First-principles data

compound  symmetry  case  functional  remark  substitution energy E_sub [eV]
La3AgSiSe7  No. 173  antimony dopant on a selenium site (SbSe) (site 1 of 3), on 1 of 28 sublattice sites  vdW-DF2  doubtful: it includes the strain energy of another functional's geometry  2.5
Pb5S2Te3  No. 12  bismuth dopant on a tellurium site (BiTe) (site 1 of 2), on 1 of 9 sublattice sites  PBEsol  -  1.6